According to PBE, TiPdSi2 (P21/m) (+0.8% biaxial strain in the (100) plane) has a maximum first-shell bond length around titanium of 2.783 angstrom and a strain perpendicular to the (100) plane of -0.843 %. At the PBEsol level, Ti4MoN5 (C2/m) (-2% biaxial strain in the (001) plane) shows a maximum first-shell bond length around titanium of 2.181 angstrom and a strain perpendicular to the (001) plane of 1.465 %. According to r²SCAN, Ti2Pt2GeSi (Pmn21) has a maximum first-shell bond length around titanium of 3.413 angstrom. According to PBEsol, ordered Hf0.75Ti0.25N (No. 11) ((100) in-plane biaxial strain of -1.2%) has a maximum first-shell bond length around titanium of 2.226 angstrom and a strain perpendicular to the (100) plane of 0.884 %. At the r²SCAN level, Ti3Mo5N8 (No. 25) (+1.5% [001] uniaxial strain) shows a maximum first-shell bond length around titanium of 2.213 angstrom and a mean transverse normal strain of -0.325 %. According to PBE, Ti2TaVSi4 (Pmm2) (+0.5% biaxial strain in the (001) plane) has a maximum first-shell bond length around titanium of 2.940 angstrom. According to PBE, Nb3TiO8 (No. 65) (-4.5% [010] uniaxial strain) has a maximum first-shell bond length around titanium of 2.051 angstrom and a mean transverse normal strain of 1.264 %. According to PBEsol, Ba2TiOF6 (No. 9) (+1.5% [010] uniaxial strain) has a maximum first-shell bond length around titanium of 2.041 angstrom and a mean transverse normal strain of -0.499 %. At the PBE level, Pb2ZrTiO6 (No. 25) shows a maximum first-shell bond length around titanium of 2.057 angstrom. According to PBEsol, Ba2CaTi3O9 (No. 65) has a maximum first-shell bond length around titanium of 1.998 angstrom. According to PBEsol, TiB (No. 62) ((001) in-plane biaxial strain of -1%) has a maximum first-shell bond length around titanium of 2.534 angstrom and a strain perpendicular to the (001) plane of 0.410 %. According to PBE+D3(BJ), α-TiNBr (No. 59) ((001) in-plane biaxial strain of -1.5%) has a maximum first-shell bond length around titanium of 2.001 angstrom and a strain perpendicular to the (001) plane of 1.193 %. At the PBEsol level, TiSiN2O (No. 9) (+1% [001] uniaxial strain) shows a maximum first-shell bond length around titanium of 1.931 angstrom and a mean transverse normal strain of -0.281 %. According to PBE, MgZr2TiBi2 (No. 71) ((001) in-plane biaxial strain of -1%) has a maximum first-shell bond length around titanium of 3.164 angstrom and a strain perpendicular to the (001) plane of 0.678 %. At the PBE level, ordered Zr0.25Ti1.75N (No. 38) (-2% [001] uniaxial strain) shows a maximum first-shell bond length around titanium of 2.120 angstrom and a mean transverse normal strain of 0.414 %. According to PBEsol, WTiO4 (No. 65) (+1% [010] uniaxial strain) has a maximum first-shell bond length around titanium of 2.014 angstrom and a mean transverse normal strain of -0.179 %. At the PBEsol level, TlGaTi2S6 (Pmm2) (-1% uniaxial strain along [100]) shows a maximum first-shell bond length around titanium of 2.584 angstrom and a mean transverse normal strain of 0.510 %. According to PBEsol, HfZr2TiO8 (No. 6) ((001) in-plane biaxial strain of +3%) has a maximum first-shell bond length around titanium of 2.062 angstrom and a strain perpendicular to the (001) plane of -4.731 %. According to PBEsol, ordered Hf0.25Ti0.75O2 (No. 65) (-1.5% [010] uniaxial strain) has a maximum first-shell bond length around titanium of 1.979 angstrom. According to PBE, Ti3Co2Ni2Si5 (No. 25) ((001) in-plane biaxial strain of +1%) has a maximum first-shell bond length around titanium of 3.009 angstrom and a strain perpendicular to the (001) plane of -0.938 %. According to PBEsol, SrCaTiMnO6 (No. 47) ((001) in-plane biaxial strain of +0.75%) has a maximum first-shell bond length around titanium of 1.933 angstrom and a strain perpendicular to the (001) plane of -0.488 %. At the r²SCAN level, ordered Zr0.5Ti0.5N (No. 65) ((010) in-plane biaxial strain of -1%) shows a maximum first-shell bond length around titanium of 2.244 angstrom and a strain perpendicular to the (010) plane of 0.685 %. At the r²SCAN level, MgZrTiO5 (No. 38) shows a maximum first-shell bond length around titanium of 2.172 angstrom. At the PBEsol level, ordered Hf0.5Ti0.5N (No. 59) ((001) in-plane biaxial strain of +1.5%) shows a maximum first-shell bond length around titanium of 2.219 angstrom and a strain perpendicular to the (001) plane of -0.987 %.